Simulation summary

HSE06 gives Hg1 Mg5 Se4 Te2 (P3m1, no. 156) a theoretical energy band gap of 1.39 eV.
HISS gives O1 S7 Sn4 (P1, no. 1) a theoretical energy band gap of 3.37 eV.